Crystal & Symmetry & Case & Theory & Remark & Result \\
\hline
Ti3Cu4 & I4/mmm & +1.2% biaxial strain in the (001) plane & PBEsol+SOC & - & net magnetic moment μ 0.1 μB per atom \\
VAg$_{3}$Sc$_{3}$S$_{8}$ & #166 & - & HSE06 & doubtful & volume per atom 20 Å3/atom \\
SrRbSb & #194 & - & MACE-MPA-0 (machine-learned potential) & - & volume per atom 37 Å3/atom \\
La3Cu2 & I4/mmm & - & PBEsol & - & volume per atom 25 Å3/atom \\
NiPt$_{3}$Fe$_{4}$ & #47 & - & PBEsol & - & longitudinal acoustic velocity (polycrystalline average) 5.101 km s⁻¹; polycrystalline transverse sound velocity 2.733 km s⁻¹; Debye temperature from elastic wave velocities 388.6 K \\
NbHf$_{2}$S$_{5}$Te & #156 & - & HSE06 & - & near-Fermi-level density of states (DOS, window half-width ≈ 0.2 eV) 0.251 states/eV per atom \\
GdOH & #166 & - & GAM & - & formation energy from the elements -1.9 eV/atom \\
CuNiPdSb & #47 & - & LDA & - & near-Fermi-level density of states (DOS, window half-width ≈ 0.2 eV) 0.664 states/eV per atom; mean Fermi speed 4.579 10⁵ m/s; shear modulus (VRH average) 47.94 GPa; E$_{Hill}$ 132.0 GPa; Poisson's ratio (Hill) 0.377; longitudinal acoustic velocity (polycrystalline average) 4.786 km s⁻¹ \\